Simulation summary

DFT (r2SCAN) predicts that a self-supporting film (orientation (111), thickness 1.13 nm) of PtAl (P213, #198) (16 atomic layers thick, different top and bottom surfaces, Pt outermost on top and cut 0.87 Å above the next Al layer, current flow along [10-1] at 300 K, from projections on atom-centered spheres) has a share of the ballistic conductance (layer 13 from the top, Pt) of 5.5 %, a share of the ballistic conductance (layer 14 from the top, Al) of 2.8 %, a share of the ballistic conductance (layer 15 from the top, Pt) of 17.6 % and a share of the ballistic conductance (layer 16 from the top, Al) of 1.6 %. DFT (r2SCAN) gives an unsupported Ø 1.09 nm nanowire with [2-1-10] axial orientation, made of WC (P-6m2, #187) (26-atom W13C13 repeat unit, axial transport at 300 K, atomic-sphere projection) (remark: magnetic here, unlike the bulk, perhaps spuriously; functionals differ widely on its moments; its moments gain little, and may vanish with more k-points; another spin state competes) a share of the ballistic conductance (on the undercoordinated atoms) of 74.0 %. DFT (r2SCAN) gives a free-standing 2.28 nm thick (110) film of Cu (Fm-3m) (18 atomic layers, 300 K, current along [1-10], by projection on atomic spheres) a share of the ballistic conductance (layer 1 from the top) of 5.3 %, a share of the ballistic conductance (layer 2 from the top) of 5.6 %, a share of the ballistic conductance (layer 3 from the top) of 5.6 %, a share of the ballistic conductance (layer 4 from the top) of 5.4 %, a share of the ballistic conductance (layer 5 from the top) of 5.8 % and a share of the ballistic conductance (layer 6 from the top) of 5.5 %. DFT (r2SCAN) predicts that a self-supporting film (orientation (101), thickness 0.59 nm) of MoSi2 (I4/mmm, #139) (6-atomic-layer slab, Si-terminated on both sides, unrelaxed spacing of 0.99 Å to the subsurface Mo layer, ordered F adlayer (7.4 atoms/nm²) on the top surface, T = 300 K, transport along [010], projected onto atomic spheres) has a share of the ballistic conductance (on the adsorbed F) of 0.6 %, a share of the ballistic conductance (layer 1 from the top, Si) of 2.0 %, a share of the ballistic conductance (layer 2 from the top, Mo) of 28.7 %, a share of the ballistic conductance (layer 3 from the top, Si) of 2.6 %, a share of the ballistic conductance (layer 4 from the top, Si) of 2.5 % and a share of the ballistic conductance (layer 5 from the top, Mo) of 53.1 %.